With BSE on r2SCAN, we obtain for Ga3SiCN3 (Pm) a C K-edge linear dichroism of 2.80 Mb and an energy of the first C K-edge peak below the conduction band minimum (BSE) of -2.4 eV.